Simulation summary

At the DFT (r2SCAN) level, InO8Sb2Sc in No. 15 shows an energy above the lowest-energy combination of other phases of 7 meV per atom.

According to DFT (r2SCAN), rubidium tetrafluoroborate in No. 216 has an energy above the lowest-energy combination of other phases of 35 meV per atom.

According to r2SCAN+rVV10, magnesium indium niobium oxide (Mg2InNbO6) in No. 146 has an energy above the lowest-energy combination of other phases of 25 meV per atom.

According to DFT (r2SCAN), the Co-Ni-Ga compound Co2NiGa3 in No. 11 has an energy above the lowest-energy combination of other phases of 24 meV per atom and a D(EF) of 0.29 per eV per atom.

According to DFT (r2SCAN), Nb2In2C in R-3m has an energy above the lowest-energy combination of other phases of 0 meV per atom and a D(EF) of 0.42 per eV per atom.

At the DFT (r2SCAN) level, the U-Rh-Cd compound URh2Cd2 in No. 139 shows an energy above the lowest-energy combination of other phases of 70 meV per atom and a D(EF) of 0.56 per eV per atom.